DFT (r2SCAN) run on Au₂ScRuO₆ in C2 finished: atomic volume = 13.3 Å^3/atom
DFT (r2SCAN) run on Fe₃Co₂ in I4/mmm finished: highest magnetic moment on any atom = 3.08 μB, net magnetization = 2.50 T, absolute spin polarisation at the Fermi level = 21 %, min(E_non-FM) − E_FM = 181 meV per magnetic atom; vs observed: Co0.4Fe0.6 (alloy): saturation magnetisation = 2.45 T (film, electrodeposited with boron reducer, as deposited)
r2SCAN+rVV10 run on Cs₄CuGaTe₄ in I222 finished: atomic volume = 41.5 Å^3/atom
r2SCAN+U run on AuCrF₃ in P4mm finished: calculated E_gap = 0.00 eV
hybrid DFT (HSE06) run on lutetia in R3̄c, no spin finished: formation enthalpy = -3.63 eV/atom; vs observed: Lu2O3 (C-type (bcc), Ia-3): formation enthalpy = -1879 kJ/mol (298.15 K)
DFT (r2SCAN) run on Mo₄C in Pmn2₁ finished: atomic volume = 13.8 Å^3/atom
DFT (r2SCAN) run on AlRhZrO₅ in P2₁/c finished: calculated E_gap = 1.72 eV
r2SCAN+U run on trititanium pentoxide in C2/c finished: highest magnetic moment on any atom = 0.65 μB, net magnetization = 0.00 T, min(E_non-FM) − E_FM = -8 meV per magnetic atom
DFT (r2SCAN) run on Ni₂Bi₃ in R3̄c finished: formation enthalpy = 0.04 eV/atom
DFT (r2SCAN) run on Ta3Re2C3 in I4/mmm finished: crystal density = 16.35 g cm⁻³, E_hull (compound itself excluded from the hull) = -52 meV atom⁻¹, cohesive energy of the solid = 8.29 eV/atom, total density of states (TDOS) at E_F = 0.23 per eV per atom
r2SCAN+U run on TiTcO₄ in I4₁md finished: highest magnetic moment on any atom = 1.59 μB, net magnetization = 0.00 T, min(E_non-FM) − E_FM = -99 meV per magnetic atom
SCAN run on AlOCl in Pmmn finished: crystal density = 2.88 g cm⁻³; vs observed: density = 2.6 g/cm³ (powder, X-ray density, X-ray diffraction)
DFT (LDA) run on MnFe in R-3m finished: magnetization allowing for noncollinear spins = 0.00 T
r2SCAN+D4 run on W₃Te₂S₁₂ in P1 finished: crystal density = 4.71 g cm⁻³, E_hull (compound itself excluded from the hull) = 64 meV atom⁻¹
DFT (r2SCAN) run on Re4OsC in P-6m2 finished: elastic shear modulus = 240 GPa, E-modulus = 603 GPa
r2SCAN+rVV10 run on Ti₂SnO₅ in P2₁/c finished: formation enthalpy = -2.84 eV/atom
r2SCAN+rVV10 run on InGaGe₂Te in I4̄m2 (remark: without spin-orbit coupling) finished: calculated E_gap = 0.10 eV
DFT (r2SCAN) run on Sr2MoOS3 in Cmcm finished: net magnetization = 0.00 Bohr magnetons per atom
DFT (r2SCAN) run on Sr₂Nb₂O₅ in I4/mmm finished: atomic volume = 14.3 Å^3/atom
r2SCAN+rVV10 run on Fe₂PdS₄ in I4/m finished: net magnetization = 0.00 Bohr magnetons per atom
DFT (r2SCAN) run on Ba₂C in C2/m finished: crystal density = 3.99 g cm⁻³, cohesive energy of the solid = 3.42 eV/atom, total density of states (TDOS) at E_F = 0.507 per eV per atom
DFT (r2SCAN) run on Hf₉Zn₇ in Pm3̄m finished: net magnetization = 0.00 Bohr magnetons per atom
hybrid DFT (HSE06) run on NiTh₂SnF₄ in R3m finished: atomic volume = 15.9 Å^3/atom
DFT (r2SCAN) run on FeRhAl₂ in P4/mmm finished: crystal density = 6.83 g cm⁻³, E_hull (compound itself excluded from the hull) = 35 meV atom⁻¹, cohesive energy of the solid = 4.99 eV/atom, total density of states (TDOS) at E_F = 0.17 per eV per atom
hybrid DFT (HSE06) run on CsNaPdTe₂ in Cmc2₁ finished: calculated E_gap = 1.36 eV
DFT (r2SCAN) run on VNiB in P-62m finished: formation enthalpy = -0.52 eV/atom
DFT (r2SCAN) run on La₂CoN₂ in I4/mmm (remark: the magnetic order is undecided) finished: highest magnetic moment on any atom = 1.50 μB, net magnetization = 0.00 T, absolute spin polarisation at the Fermi level = 0.00 %, min(E_non-FM) − E_FM = -1.1 meV per magnetic atom
r2SCAN+rVV10 run on Ni₂MoS₅ in P2/m (remark: the magnetic order is undecided) finished: highest magnetic moment on any atom = 0.45 μB, net magnetization = 0.00 T, absolute spin polarisation at the Fermi level = 0.00 %, min(E_non-FM) − E_FM = -2 meV per magnetic atom
DFT (r2SCAN) run on NbPdZn₂ in P4mm finished: formation enthalpy = -0.34 eV/atom
DFT (r2SCAN) run on TlAgF₄ in R3̄m finished: elastic shear modulus = 20 GPa, E-modulus = 54 GPa
r2SCAN+rVV10 run on IrN₂O₇ in Cm finished: net magnetization = 0.00 Bohr magnetons per atom
DFT (r2SCAN) run on SrPd₂Ge₂ in I4/mmm finished: formation enthalpy = -0.73 eV/atom